First-principles data

tetragonal ZrTaTi2V2Ru2 (P-4m2, no. 115) | r²SCAN | formation energy -0.35 eV/atom
cubic LiTiIrSn (F-43m, no. 216), fixed LiHfIrSn cell | DD-PBE0 | computed direct band gap 1.691 eV
triclinic Hf3TiRh4Si4 (P-1, no. 2) | HSE12 | computed E_gap 0.00 eV
orthorhombic MgAgZn2Te4 (Ama2, no. 40) | PET-OMat-S (machine-learned potential) | arithmetic mean of the Voigt and Reuss shear moduli 9.38 GPa | VRH Young's modulus 26.07 GPa | νH 0.389 | isotropic aggregate VP 3.177 km/s | transverse elastic wave velocity in the polycrystal 1.354 km/s | θD from the mean sound velocity 144.5 K
orthorhombic Ba2ScNbO6 (Amm2, no. 38) | GGA-PBEsol (remark: doubtful) | harmonic mean of the directional hole effective masses 1.653 mₑ
monoclinic Sr2BiNbO6 (C2/m, no. 12), fixed Ba2BiNbO6 cell | DD-RSH-CAM | computed E_gap 3.74 eV
C11b Cr2Al (I4/mmm, no. 139), -2% uniaxial strain parallel to [100] | DFT-LDA | DOS near EF (about ±0.2 eV) 0.878 states/eV per atom | avg. Fermi velocity vF 2.696 10⁵ m/s
rhombohedral RbAuF6 (R-3, no. 148) | GGA-PBEsol | V/N 16.1 Å³/atom
rhombohedral NbVRu3Sn2 (R3m, no. 160) | PET-OMAD-S (machine-learned potential) | V/N 16.5 Å³/atom
TiWAl10 (P312), +0.5% biaxial strain in the (0001) plane | GGA-PBEsol | DOS near EF (about ±0.4 eV) 0.502 states/eV per atom | spin polarisation in the vicinity of the Fermi level -4.41 % | E(ε) − E(0) 0.606 meV/atom | mean in-plane stress σ∥ (positive = tensile) 1.166 GPa
monoclinic ordered Si0.5Ge0.3Sn0.2 (Cm, no. 8), -0.75% uniaxial strain parallel to [001] | GGA-PBEsol | E(ε) − E(0) 0.612 meV/atom | σ (uniaxial, tension positive) -1.051 GPa
C15 TaCo2 (Fd-3m, no. 227) | GGA-PBEsol | DOS near EF (about ±0.2 eV) 1.397 states/eV per atom | spin polarisation in the vicinity of the Fermi level -18.03 % | largest single-site spin moment (m_max) 0.319 μB